RPBE on rescaled r2SCAN geometries run on Cu in Fm-3m, cubic, unsupported (111) film with a thickness of 3.1 nm, made, thickness 15 ML, temperature 300 K, current direction [1-21] (remark: not checked against measurements) finished: ballistic conductance normalised to width = 42.3 G₀/nm, area-normalized ballistic conductance = 1.03 ×10¹⁵ S/m², ballistic conductance per unit area normalised by its bulk value = 0.961, conductivity normalised by its bulk value at the same constant τ = 0.938